DFT results

crystal, space group, system, functional, remark, highest phonon wavenumber at q = 0 (without LO–TO splitting) [cm^-1]
fluorite-type PtAl2, -, "+2.4% uniaxial strain along [111], other dimensions held", rev-vdW-DF2, without LO-TO splitting, 278
cesium strontium ruthenium oxide (Cs2SrRuO6), Fm-3m, -, PBEsol, without LO-TO splitting, 756
Tl2HSBr, P4mm, -, HSE06, without LO-TO splitting, 2686
Pt-Au compound PtAu3, C2/m, -, optB88-vdW, without LO-TO splitting, 169
BaNi2P2, I4/mmm, -, vdW-DF, without LO-TO splitting, 312
Cd4SSe2Te, R3m, -, PBEsol, without LO-TO splitting, 267
Pt-Rh-Zn compound PtRh2Zn, Cmmm, -, PBEsol, without LO-TO splitting, 247
magnesium lutetium oxide (MgLu3O), Pm-3m, -, HISS, without LO-TO splitting, 354
BiGaSO6, P312, -, PET-OMat-S (machine-learned potential), without LO-TO splitting, 715
magnesium cadmium zinc sulfide (MgCd2Zn2S5), Imm2, -0.5% biaxial strain in the (001) plane, HSE06, without LO-TO splitting, 391
ordered Sn0.5Ge0.5S2, I-4, +1.5% biaxial strain in the (100) plane, PET-OMAD-S (machine-learned potential), without LO-TO splitting, 380
orthorhombic Cu3Ge, -, "+3% biaxial strain in the (010) plane, other dimensions held", r2SCAN, without LO-TO splitting, 201
indium aluminum gallium antimonide (In3Al2GaSb6), P31m, -, r2SCAN, without LO-TO splitting, 302
Ga4In2PSb5, P3m1, -, PBEsol, without LO-TO splitting, 332
CuAgIn2Se2Te2, P1, -, r2SCAN, without LO-TO splitting, 200
ScZn2BiO6, R3, -, SevenNet-0 (machine-learned potential), without LO-TO splitting, 581